Calculated properties

Within optB86b-vdW, a 2D form of BiSbSe$_{2}$Te [#12] (1 layer) is found to have an E$_{vac}$ − E$_{CBM}$ of 4.8 eV.

Within GGA-PBEsol, the (11$\bar{2}$0) ordered Sn$_{0.5}$Ge$_{0.5}$ surface [#186] (4.3 Å film, hydrogen-capped) is found to have an E$_{vac}$ − E$_{CBM}$ of 3.0 eV.

Within GGA-PBEsol, the (1 0 0) AlGaInN$_{3}$ surface [#4] (4.9 Å film) is found to have an E$_{vac}$ − E$_{CBM}$ of 4.3 eV.

The (100) surface of Pb6S5Se [C2/m] (12.8 Å film) was studied in GGA-PBE, where its E$_{vac}$ − E$_{CBM}$ equals 3.4 eV.

A neutral vacancy on the Te sublattice ($\mathrm{V_{Te}}$) (site 5 of 9) in a sheet of Bi$_{5}$SbTe$_{9}$ (30-atom cell) was studied in GGA-PBEsol, where its E$_{vac}$ − E$_{CBM}$ equals 4.3 eV.

Within HSE, the (0 0 1) silicon surface [#206] (6.7 Å film, hydrogen-capped) is found to have an E$_{vac}$ − E$_{CBM}$ of 3.4 eV.

the (11$\bar{2}$0) ordered Cd$_{0.5}$Hg$_{0.5}$BeS$_{2}$ surface [#156] (3.7 Å film) was studied in GGA-PBEsol, where its E$_{vac}$ − E$_{CBM}$ equals 3.7 eV.

Within LDA, neutral antisite S on the Se sublattice ($\mathrm{S_{Se}}$) in a sheet of ordered InSe$_{0.5}$S$_{0.5}$ (36-atom cell) (remark: doubtful) is found to have an E$_{vac}$ − E$_{CBM}$ of 4.7 eV.

Within r²SCAN+D3(BJ), the (11$\bar{2}$0) GaInNAs surface [#156] (7.2 Å film) is found to have an E$_{vac}$ − E$_{CBM}$ of 4.4 eV.

Within AM05, the (1 1 0) chalcopyrite magnesium silicon nitride surface [#122] (4.9 Å film) (remark: doubtful) is found to have an E$_{vac}$ − E$_{CBM}$ of 3.4 eV.

Measurements on BN (cubic, F-43m) find an electron affinity of -0.3 eV. Within PBE0@PBE, a sheet of BN [P-6m2] (1 layer) is found to have an E$_{vac}$ − E$_{CBM}$ of 0.7 eV.

the (0 1 0) AlGaS$_{3}$ surface [#9] (9.6 Å film) was studied in PW91, where its E$_{vac}$ − E$_{CBM}$ equals 4.2 eV.